Within r2SCAN-D4//ωB97X-D3(BJ), the gas-phase dissociation As(NMe2)3 → As(NMe2)2 + NMe2 (remark: not checked against measurements) is found to have a dissociation energy at 0 K of 2.15 eV. Within RPBE, interstitial N at the coincidence interface of Si-terminated CoSi2(111) with N-terminated wurtzite AlN(000-1) (one impurity atom per 1.10 nm², near-coincidence match of 9:13 surface cells, in-plane rotation 13.9°, misfit accommodated by straining AlN 0.7% and 0.7%) (remark: not checked against measurements; an idealized interface, with no sites tried inside the AlN) is found to have a segregation energy at the most stable site, relative to an interstitial site in bulk CoSi2 (negative = favourable) of -1.99 eV. Within r2SCAN+rVV10, the etch step (*Si)2(*SiCl)SiCl + H2O(g) → (*Si)2SiCl(OH) + *SiHCl (H2O breaking the Si-Si dimer bond) on Si(100)-(2×1), with one Cl on each dimer atom (1.18 nm² cell) is found to have a product Si-O bond length (new bond) of 1.65 Å and a product Si-H bond length (new bond) of 1.50 Å. Within RPBE, hafnium lead carbide MAX phase (remark: not checked against measurements) is found to have a product of bulk resistivity and electron mean free path for current along a, with constant mean free path of 10.1 ×10⁻¹⁶ Ω m², a ρ₀λ product along c (constant mean free path approximation) of 45.2 ×10⁻¹⁶ Ω m² and a direction-averaged ρ₀λ product (constant mean free path approximation) of 13.6 ×10⁻¹⁶ Ω m². Within LAK on r2SCAN geometries, a Zn atom (bonded to 4 O; 3.50 Å from the defect) at an O vacancy (charge +2; the missing O was bonded to 3 In and 1 Zn; nearest metals In at 2.1 Å, In at 2.2 Å, Zn at 2.4 Å, In at 2.8 Å and Zn at 3.5 Å) in amorphous mixed oxide of indium, gallium and zinc in the atomic proportions 1:1:2 (remark: such values missed their lab check; a learned potential made the glass; includes a lasting rearrangement of the glass) is found to have a ⁶⁷Zn C_Q of -27.9 MHz. magnesia (MgO) (Fm-3m, No. 225) (under (111)[11-2] shear, all other stress components relaxed) was studied in r2SCAN (remark: past the first instability in r2SCAN), where its Cauchy shear stress at 42% shear strain equals 30.0 GPa, its Cauchy shear stress at 45.5% shear strain equals 29.6 GPa and its Cauchy shear stress at 49% shear strain equals 29.0 GPa. Within r2SCAN ΔSCF on r2SCAN+rVV10 geometries, a C atom (bonded to 3 H and C) of intact adsorbed (1,3-cyclohexadiene)(methylcyclopentadienyl)iridium on uncovered (111) face of iridium (adsorbed at a surface density of 0.98 × 10¹⁴ per cm²) (remark: not checked against measurements; partly dissociated, with a bond stretched by over 18%) is found to have a core-level C 1s binding-energy shift (relative to C bonded to 3 H and C in gaseous Ir(MeCp)(chd), after adding the adsorbate-free surface's work function) of -0.41 eV, an initial-state part of the C 1s shift (relative to C bonded to 3 H and C in gaseous Ir(MeCp)(chd), after adding the adsorbate-free surface's work function) of 1.82 eV and a final-state (screening) part of the C 1s shift (relative to C bonded to 3 H and C in gaseous Ir(MeCp)(chd), after adding the adsorbate-free surface's work function) of -2.23 eV. An O atom (bonded to 2 Ga and 1 Zn; 3.41 Å from the defect) at an O vacancy holding one H (charge -1; as H on metal; the missing O was bonded to 2 Ga and 1 Zn; nearest metals Zn at 1.2 Å, Ga at 1.8 Å, Ga at 2.2 Å, Zn at 3.1 Å and Zn at 3.6 Å) in amorphous mixed oxide of indium, gallium and zinc in the atomic proportions 1:3:2 was studied in HSE06 on r2SCAN geometries (remark: such values missed their lab check; a learned potential made the glass; metals trap two of the electrons, and in HSE06 such forms are almost never as stable as charge +1; includes a lasting rearrangement of the glass), where its C_Q(¹⁷O) equals 5.06 MHz. Within HSE06, a vacant Sr site in tetragonal strontium titanium oxide (charge -1, spin 1/2, about C1 symmetry, nucleus: O with 2 Ti at 1.86 to 1.98 Å and 3 Sr at 2.68 to 2.83 Å, 2.79 Å from the atom with the most spin, mean of 2 alike) (remark: this charge is never the stable one; some of the distortion may be the host's own) is found to have a ¹⁷O A-tensor eigenvalue of smallest magnitude of 0.32 MHz, a ¹⁷O A-tensor eigenvalue of intermediate magnitude of 0.45 MHz, a ¹⁷O HFC principal value Aii (greatest in magnitude) of -11.3 MHz and an A_iso^core(¹⁷O) of 3.17 MHz. the electron-induced cleavage of a free AlCl(OH2) molecule into neutral AlCl, the H2O⁺ fragment ion and 2 outgoing electrons was studied in r2SCAN-D4//ωB97X-D3(BJ) (remark: not checked against measurements), where its thermochemical threshold at 0 K equals 12.69 eV. Within r2SCAN, S at the Cu(001)/TiN(001) coincidence interface (lowest-energy interstitial site, 1 solute per 0.83 nm², 13:9 surface-cell coincidence, twist 33.7°, TiN strain 1.5% and 1.5%) (remark: not checked against measurements; an idealized interface, with no sites tried inside the TiN) is found to have an energy change on moving the solute from a substitutional site in bulk Cu to the segregation site of -1.28 eV. Within r2SCAN on HSE06 geometries, a complex of substitutional O on the N site and substitutional P on the Si site in β-trisilicon tetranitride (charge +1, spin 1/2, on the N site with 3 Si at a mean 1.73 Å, about Cs symmetry, nucleus: N with 3 Si at 1.74 to 1.75 Å, 2.61 Å from the atom with the most spin) (remark: this charge is never the stable one) is found to have a ¹⁴N nuclear quadrupole coupling constant of -1.90 MHz and an atomic spin population (Voronoi partitioning) of 0.060 electrons. The initial uptake of (ethylcyclopentadienyl)(pyrrolyl)ruthenium after the inhibitor (dimethylamino)trimethylsilane (100 Pa; a full layer wherever it stays) on bare Ru(0001) versus methylated amorphous SiO2 (a model of SiOCH), with 2.8 Si-CH3 and 1.4 OH per nm² (partial pressure of the precursor: 10 Pa) was studied in transition-state theory on r2SCAN+rVV10 (no better than guessing on published processes) (remark: this method missed its lab check on sticking probabilities; first steps on ideal surfaces, not a film's selectivity; one patch of a glass that a learned potential made; the limits are for a further step that takes 1 s or no time; the slab may have a lower form; this approach missed its lab check on selectivity; uptake on Ru(0001) is rough; uptake on SiOCH is rough), where its lower limit of log_10[R_uptake(Ru(0001))/R_uptake(SiOCH)] at 150 °C equals 10.6, its lower limit of log_10[R_uptake(Ru(0001))/R_uptake(SiOCH)] at 250 °C equals 7.6, its lower limit of log_10[R_uptake(Ru(0001))/R_uptake(SiOCH)] at 350 °C equals 5.5, its upper limit of log10 of the uptake rate on Ru(0001) over that on SiOCH at 150 °C equals 16.3, its upper limit of log10 of the uptake rate on Ru(0001) over that on SiOCH at 250 °C equals 12.1 and its upper limit of log10 of the uptake rate on Ru(0001) over that on SiOCH at 350 °C equals 9.4. wurtzite Al0.75Sc0.25N with Ge on 6.25% of the cation sites and compensating vacancies on 2.08% of the cation sites (stress-free, one quasi-random Al32Sc12Ge3N48 cell, lowest unconstrained path found for polarization reversal in 48 formula units) was studied in r2SCAN (remark: not checked against measurements), where its activation barrier for ferroelectric switching equals 72.3 meV per formula unit. Within PBE0-D3(BJ)/SMD//B3LYP-D4, the aqueous cleavage of the B-N bond of B(OH)2-NHBH2 (a cluster model of boron nitride) by HF2⁻ (3 additional explicit water molecules, 1 M etchant, associative mechanism) (remark: this method missed its lab check) is found to have a Gibbs energy of activation at 25 °C taken as the largest increase from the reactants or any preceding minimum of 66.3 kJ/mol and a log10 of the reaction rate per bond in 1/s from the Eyring equation at 25 °C with 1 M etchant of 1.2. the gas-phase reaction ZrCl3(OSiMe3) → ZrCl3 + OSiMe3 was studied in CCSD(T)//PBE0-D3(BJ) (remark: not checked against measurements), where its enthalpy of bond dissociation at 298 K equals 568.4 kJ/mol. the reaction tmm* → CH2C(CH)CH2* + H* on Ru(0001) (tmm: trimethylenemethane) was studied in optB88-vdW//rev-vdW-DF2 (remark: not checked against measurements), where its reaction energy for separately adsorbed reactants and products equals 0.34 eV. the surface-bound N atom on a slab of Al3Sc(111) with Al and Sc in the top layer (N coverage 1.1 atoms/nm², lowest-energy site) was studied in RPBE on rescaled rev-vdW-DF2 geometries (remark: the same calculation in rev-vdW-DF2 missed its lab check on pure metals), where its ΔE_N = E(N*) + (3/2) E(H2, gas) − E(*) − E(NH3, gas) equals -0.02 eV. The reaction AlH* + 2 F* → Al vacancy + AlHF2(g) at a top Al atom (originally bonded to 5 F) on fivefold-coordinated site on the α-AlF3 (01-12) surface (1.92 nm^2 surface supercell) was studied in ωB97M-V//r2SCAN+rVV10 (remark: not checked against measurements; a state may be metastable), where its ΔE_des of the etch product equals 4.69 eV. Within LAK with a full core hole on r2SCAN geometries, an O atom (of a hydroxyl; neighbours Ga at 1.96 Å (which has 5 O), In at 2.09 Å (6 O); H at 1.008 Å; 1.01 Å from the defect) at interstitial H (charge +1; as a hydroxyl; nearest metals Ga at 2.5 Å, Ga at 2.7 Å, In at 2.7 Å, In at 2.7 Å and Ga at 2.8 Å) in amorphous ternary oxide containing indium and gallium in a mole ratio of 1 to 1 (smeared by 1 eV, energy axis anchored to the peak position measured for ZnO) (remark: not checked against measurements; a learned potential made the glass) is found to have an absolute height of the 1st of 2 peaks in the oxygen K-edge absorption spectrum of 0.89 Mb and a σ_peak (O K-edge, 2nd of 2 peaks) of 1.20 Mb. Within PBEsol, the Σ97 (978)[11-2] symmetric tilt grain boundary in bcc Mo (remark: not checked against measurements) is found to have a work of separation of 4.70 J/m². Within B2GP-PLYP-D3(BJ)//ωB97X-D3(BJ), the GeFCl + Cl⁻ channel of DEA to gaseous GeFCl2 (remark: not checked against measurements) is found to have a thermochemical threshold at 0 K of -1.73 eV. A complex of substitutional C on the O site and substitutional Lu on the Hf site in monoclinic hafnium dioxide (P21/c, No. 14) (charge 0, at a 3-fold site of O, C1 symmetry, atom: the defect's C, with 1 O and 2 Hf as neighbours) was studied in r2SCAN, where its largest wavenumber from the one-atom partial Hessian (rest of the lattice frozen) equals 799 cm^-1, its middle principal Einstein frequency of the atom with the rest of the lattice held fixed equals 555 cm^-1 and its Einstein wavenumber along the softest principal axis (all other atoms fixed) equals 371 cm^-1. gaseous SiHF3 (name: trifluorosilane) was studied in ωB97X-D3(BJ), where its Si–H distance equals 1.460 Å, its distance from central Si to ligand F equals 1.579 Å, its F-Si-F bond angle equals 108 degrees and its F-Si-H bond angle equals 111 degrees. Within ωB97M-V//ωB97X-D3(BJ), the gas-phase dissociative electron attachment e⁻ + Mo(EtCp) → Mo⁻ + EtCp (remark: not checked against measurements) is found to have a thermochemical threshold at 0 K of 1.64 eV. Within RPBE//r2SCAN+rVV10, the etch step (*Ge)2(*GeF)SiF + H(g) → (*Ge)2SiHF + *GeF• (H• breaking the Si-Ge dimer bond, from the Si side) on Si0.5Ge0.5(100)-(2×1), with one F on each dimer atom (at a site where one Si atom starts bonded to F at 1.59, Ge at 2.38, Ge at 2.39, Ge at 2.46 Å, 1.22 nm² cell) (remark: not checked against measurements; one random arrangement of the alloy) is found to have a reaction energy ΔEr from the isolated reactants to the product of -1.51 eV. Zn on Y's site in YAl3N4 (Cm) (an ordered alloy) was studied in HSE06 (remark: a further charge may be stable; not checked against measurements), where its most positive thermodynamically stable charge state equals 1 e and its lower limit of the stable charge states equals -1 e. A Zn atom (bonded to 5 O at 2.04 to 2.22 Å) in amorphous mixed oxide of indium, gallium and zinc in the atomic proportions 3:1:2 (pristine structure from quench run 6) was studied in r2SCAN with semicore states (remark: such values missed their lab check; a learned potential made the glass), where its ⁶⁷Zn C_Q equals -7.4 MHz. Within r2SCAN, the bound H–vacancy pair, with the vacancy on the Ta site, in tantalum diboride (TaB2) (P6/mmm, No. 191) (nearest neighbors of H: 1 B) (remark: not checked against measurements; the real crystal is probably full of vacancies, unlike this ideal one) is found to have an Eb of interstitial H to the vacancy (no ZPE, Eb > 0 for attraction) of 1.10 eV and a ZPE-corrected binding energy of interstitial hydrogen to the vacancy (positive for attraction) of 1.12 eV. Within ωB97X-D3(BJ), gaseous HfCl3(NHMe)⁻ (doublet, anion of: trichloro(methylamido)hafnium) is found to have a Hirshfeld spin population on the methylamido ligand of 0.04. Within transition-state theory on r2SCAN+rVV10, HfCl4 adsorbed on a full inhibitor layer of trimethoxy(propyl)silane (bound by Si(nPr)(OMe)3 → SiC6H15O3* + ½ H2; 1.8 per nm²), less one molecule per cell, on clean (111) facet of Pt (simulation cell cross-section 1.67 nm²) (remark: not checked against measurements; with estimated vibrations) is found to have a molecular desorption activation energy from the local Arrhenius slope at 250 °C of 2.57 eV, a log10 of the pre-exponential for desorption of the adsorbed molecule without reaction, in s⁻¹, at 250 °C of 17.2, a log10(k_des/s⁻¹) for molecular desorption at 150 °C of -13.5, a log10(k_des/s⁻¹) for molecular desorption at 250 °C of -7.6 and a log10(k_des/s⁻¹) for molecular desorption at 350 °C of -3.6. Within transition-state theory on optB88-vdW//r2SCAN+rVV10, RuO4 adsorbed on clean (111) facet of Cu (simulation cell cross-section 0.88 nm²) (remark: not checked against measurements) is found to have a molecular desorption activation energy from the local Arrhenius slope at 250 °C of 2.63 eV, a log10(k_des/s⁻¹) for molecular desorption at 150 °C of -14.5, a log10(k_des/s⁻¹) for molecular desorption at 250 °C of -8.4, a log10(k_des/s⁻¹) for molecular desorption at 350 °C of -4.4 and a log10(k_des/s⁻¹) for molecular desorption at 450 °C of -1.5.